With VASP (PBEsol), we obtain for WS2 (dopant: Ta, doping density: 10^15.6/cm³, growth: 900 °C at anion share 0) a log10 p (cm^-3) of 15.58 and a supersaturation Δμ of -1.90 eV.